DFT results

At the GGA-PBEsol level, the (11-20) surface plane of NbWC (niobium tungsten carbide) [P3m1] (6.2 Å film) shows a work function φ of 3.96 eV. According to r²SCAN, the (111) surface of L12 HfAl3 [Pm-3m] (16.4 Å film) has a work function φ of 4.41 eV. According to GGA-PBEsol, the (100) surface plane of Hf<sub>3</sub>Ge<sub>2</sub> (hafnium germanide) [P4/mbm] (3.6 Å film) has a work function φ of 3.99 eV. At the LDA level, the (100) surface plane of MgCuP (magnesium copper phosphide) [Pnma] (9.7 Å film) shows a work function φ of 2.46 eV. According to GGA-PBEsol, the (100) NdRh2Si2 surface [I4/mmm, tetragonal] (8.1 Å thick layer) has a work function φ of 4.14 eV. At the GGA-PBEsol level, the (010) surface plane of Na-Zn-Sn compound Na<sub>6</sub>ZnSn<sub>2</sub> [C2/m] (10.9 Å film) shows a work function φ of 3.23 eV. At the LDA level, a (110) film of PbSe (about 15 Å thick, with Sn for the outermost Pb) shows a work function φ of 4.94 eV. At the GGA-PBEsol level, the (100) surface plane of TiVO<sub>4</sub> (titanium vanadium oxide) [I-4m2] (7.5 Å film) shows a work function φ of 4.74 eV. At the GGA-PBEsol level, the (110) surface of Mg2PtAg [P4/mmm] (8.8 Å film) shows a work function φ of 4.08 eV. At the LDA level, the (100) surface of WTiO4 [I-4m2] (7.8 Å film) shows a work function φ of 4.26 eV. According to GGA-PBEsol, the (010) surface of Ca2PtZn [Amm2] (8.4 Å film) has a work function φ of 2.96 eV. At the r²SCAN level, a bcc indium metal(110) slab (13.2 Å film) shows a work function φ of 3.86 eV. Experiment gives In (tetragonal, I4/mmm) a work function of 4.12 eV.